Simulation summary

1. ScCl on Al/Sc-terminated Al3Sc(111): rev-vdW-DF2 shortest bond from adsorbate Sc to surface Al 2.72 Å, shortest bond from adsorbate Sc to surface Sc 3.43 Å, shortest bond from adsorbate Cl to surface Sc 2.67 Å, Sc-Cl bond length within the adsorbate 2.40 Å